Calculated properties

Compound  Space group  expt.  Functional  Remark  Result
BeNa2GeS4  I-4  -  PET-MAD-S 1.6 (machine-learned potential)  -  elastic stiffness c11 90.84 GPa; elastic stiffness c12 29.16 GPa; elastic stiffness c13 34.18 GPa; elastic stiffness c33 38.38 GPa; elastic stiffness c44 28.56 GPa; maximum phonon frequency at Γ (simulation cell) 547.4 cm-1
VNi  Pm-3m  -  DFT-LDA  doubtful: the cell is unstable against strain in DFT  elastic stiffness c11 128.3 GPa; elastic stiffness c12 290.3 GPa; elastic stiffness c44 56.64 GPa
LiICl2  P63/mmc  -  hybrid DFT (HSE06)  doubtful: the cell is unstable against strain in DFT  elastic stiffness c11 22.70 GPa; elastic stiffness c12 10.74 GPa; elastic stiffness c13 11.20 GPa; elastic stiffness c33 91.69 GPa; elastic stiffness c44 -1.82 GPa
ZnMgSe2  R-3m  -  SevenNet-l3i5 (machine-learned potential)  -  elastic stiffness c11 99.92 GPa; elastic stiffness c12 65.01 GPa; elastic stiffness c13 43.35 GPa; elastic stiffness c33 115.5 GPa; elastic stiffness c44 9.48 GPa
W2Ta2O11  R-3m  -  MACE-MPA-0+D3(BJ) (machine-learned potential)  -  elastic stiffness c11 132.8 GPa; elastic stiffness c12 72.40 GPa; elastic stiffness c13 25.64 GPa; elastic stiffness c33 32.55 GPa; elastic stiffness c44 0.05 GPa
CsNaI2  P4/nmm  -  DFT (PBEsol)  doubtful: the cell is unstable against strain in DFT  elastic stiffness c11 -28.82 GPa; elastic stiffness c12 54.96 GPa; elastic stiffness c13 3.53 GPa; elastic stiffness c33 17.72 GPa; elastic stiffness c44 1.76 GPa
TaZn3  P4/mmm  -  SevenNet-0 (machine-learned potential)  doubtful: it relaxed to a cell whose proportions differ from the given one's by over 8%  elastic stiffness c11 145.1 GPa; elastic stiffness c12 170.8 GPa; elastic stiffness c13 126.6 GPa; elastic stiffness c33 166.6 GPa; elastic stiffness c44 13.23 GPa
In2AuPd  P4/mmm  -  SevenNet-l3i5 (machine-learned potential)  doubtful: it relaxed to a cell whose proportions differ from the given one's by over 8%  elastic stiffness c11 95.29 GPa; elastic stiffness c12 96.69 GPa; elastic stiffness c13 90.62 GPa; elastic stiffness c33 103.4 GPa; elastic stiffness c44 -5.07 GPa
RaCaPd2O6  P3m1  -  hybrid DFT (HSE06)  doubtful: the cell is unstable against strain in DFT  elastic stiffness c11 97.90 GPa; elastic stiffness c12 23.54 GPa; elastic stiffness c13 14.86 GPa; elastic stiffness c33 228.5 GPa; elastic stiffness c44 -24.08 GPa
GaAgZn2  P4/mmm  -  DFT (PBEsol)  doubtful: the cell is unstable against strain in DFT  elastic stiffness c11 134.1 GPa; elastic stiffness c12 62.31 GPa; elastic stiffness c13 63.95 GPa; elastic stiffness c33 130.8 GPa; elastic stiffness c44 -24.30 GPa
GaNa2F5  P4/mmm  -  HISS  doubtful: the cell is unstable against strain in DFT  elastic stiffness c11 54.55 GPa; elastic stiffness c12 4.91 GPa; elastic stiffness c13 7.69 GPa; elastic stiffness c33 149.7 GPa; elastic stiffness c44 -21.42 GPa
Pt3Hf3Ge2C  I-4m2  -  PET-OMAD-S (machine-learned potential)  -  elastic stiffness c11 214.9 GPa; elastic stiffness c12 105.3 GPa; elastic stiffness c13 152.1 GPa; elastic stiffness c33 192.6 GPa; elastic stiffness c44 -20.55 GPa
Al3Ge  Fm-3m  -  PET-OMat-S (machine-learned potential)  doubtful: the cell is unstable against strain in DFT  elastic stiffness c11 36.40 GPa; elastic stiffness c12 76.75 GPa; elastic stiffness c44 12.06 GPa
Sn7Ge9  P3m1  -  GFN1-xTB (tight binding)  -  elastic stiffness c11 57.20 GPa; elastic stiffness c12 77.53 GPa; elastic stiffness c13 45.13 GPa; elastic stiffness c33 114.3 GPa; elastic stiffness c44 17.08 GPa
NaRbTe  F-43m  -  WC  -  elastic stiffness c11 25.64 GPa; elastic stiffness c12 9.55 GPa; elastic stiffness c44 -0.65 GPa
CuAgBr6  R-3  -  SevenNet-l3i5 (machine-learned potential)  doubtful: it relaxed to a cell whose proportions differ from the given one's by over 8%  elastic stiffness c11 15.73 GPa; elastic stiffness c12 12.64 GPa; elastic stiffness c13 12.89 GPa; elastic stiffness c33 22.92 GPa; elastic stiffness c44 -12.95 GPa
lithium aluminum disulfide (LiAlS2)  R-3m  -  vdW-DF2  doubtful: the cell is unstable against strain in DFT  elastic stiffness c11 98.12 GPa; elastic stiffness c12 30.53 GPa; elastic stiffness c13 13.58 GPa; elastic stiffness c33 169.6 GPa; elastic stiffness c44 -12.70 GPa
Ag2SnSb2  R-3m  -  PET-OMat-S (machine-learned potential)  doubtful: it relaxed to a cell whose proportions differ from the given one's by over 8%  elastic stiffness c11 73.53 GPa; elastic stiffness c12 45.27 GPa; elastic stiffness c13 48.85 GPa; elastic stiffness c33 50.99 GPa; elastic stiffness c44 -0.01 GPa
IrGe  P4/nmm  -  MACE-MPA-0 (machine-learned potential)  doubtful: the cell is unstable against strain in DFT  elastic stiffness c11 187.8 GPa; elastic stiffness c12 219.4 GPa; elastic stiffness c13 153.8 GPa; elastic stiffness c33 278.9 GPa; elastic stiffness c44 61.78 GPa
GaAsO3  R3m  -  SevenNet-0+D3(BJ) (machine-learned potential)  -  elastic stiffness c11 173.0 GPa; elastic stiffness c12 106.8 GPa; elastic stiffness c13 31.51 GPa; elastic stiffness c33 115.8 GPa; elastic stiffness c44 1.56 GPa
Y2PBi  P4/nmm  -  PET-MAD-S 1.6 (machine-learned potential)  doubtful: the cell is unstable against strain in DFT  elastic stiffness c11 -1379 GPa; elastic stiffness c12 1496 GPa; elastic stiffness c13 25.03 GPa; elastic stiffness c33 71.44 GPa; elastic stiffness c44 6.64 GPa
hcp copper  -  Cu (A1 (fcc), Fm-3m): Poisson's ratio 0.343; Cu (phase not stated): longitudinal speed of sound 4.76 km/s (bulk (plate) velocity, annealed)  DFT (r2SCAN)  doubtful: two programs disagree under PBEsol  elastic stiffness c11 243.8 GPa; Hill-averaged Poisson ratio 0.343; longitudinal sound velocity v_l (polycrystalline) 5.078 km s⁻¹
InAu2Al  P4/mmm  -  DFT (PBEsol)  doubtful: the cell is unstable against strain in DFT  elastic stiffness c11 92.70 GPa; elastic stiffness c12 99.05 GPa; elastic stiffness c13 82.73 GPa; elastic stiffness c33 92.53 GPa; elastic stiffness c44 -25.65 GPa
NaOsF6  R-3  -  DFT (PBEsol)  doubtful: the cell is unstable against strain in DFT  elastic stiffness c11 9.19 GPa; elastic stiffness c12 30.37 GPa; elastic stiffness c13 11.77 GPa; elastic stiffness c33 26.81 GPa; elastic stiffness c44 5.62 GPa